formula & space group & case & method & remark & result \\
\hline
RuCo2NiSi8 & P4/mmm & - & SCAN & - & electronic density of states near the Fermi level (within about 0.4 eV) 0.327 states/eV per atom \\
Re3WSTe7 & Pm & - & rev-vdW-DF2 & - & electronic density of states near the Fermi level (within about 0.4 eV) 0.435 states/eV per atom \\
α-Nb2C & Pnma & (001) biaxial strain, ε = +2.25% & PBEsol & - & electronic density of states near the Fermi level (within about 0.4 eV) 0.492 states/eV per atom; strain-induced change in total energy 19.36 meV/atom; average in-plane normal stress (+ tensile, − compressive) 10.07 GPa \\
Co7Hf4Ge6 & Im-3m & P = 7.5 GPa & PBE & doubtful: the average over energy may be far from the value at the Fermi level itself, and can even change the other way & electronic density of states near the Fermi level (within about 0.4 eV) 0.413 states/eV per atom \\
LaIr3GeSi & P6/mmm & - & r2SCAN & - & electronic density of states near the Fermi level (within about 0.4 eV) 0.275 states/eV per atom \\
Mo3VGe4Si4 & Imm2 & +2.4% biaxial strain in (001), no Poisson relaxation & PBEsol & - & electronic density of states near the Fermi level (within about 0.4 eV) 0.318 states/eV per atom \\
Zr3HfSi8 & C222 & - & PBE & - & electronic density of states near the Fermi level (within about 0.4 eV) 0.343 states/eV per atom \\
VNb4TiN6 & Pmm2 & P = 12 GPa & LDA & - & electronic density of states near the Fermi level (within about 0.4 eV) 0.512 states/eV per atom \\
LiMn2Te4 & Fd-3m & no spin & LDA & doubtful & electronic density of states near the Fermi level (within about 0.4 eV) 1.687 states/eV per atom \\
Sb & P4/mmm & - & WC & - & electronic density of states near the Fermi level (within about 0.4 eV) 0.510 states/eV per atom \\
Ti2C & Fd-3m & +1% biaxial strain in the (001) plane & r2SCAN & - & electronic density of states near the Fermi level (within about 0.4 eV) 0.493 states/eV per atom \\
WTa3C4 & C2/c & +0.8% axial strain in the [100] direction & LDA & - & electronic density of states near the Fermi level (within about 0.4 eV) 0.326 states/eV per atom; strain-induced change in total energy 1.109 meV/atom; uniaxial normal stress (compression negative) 4.035 GPa \\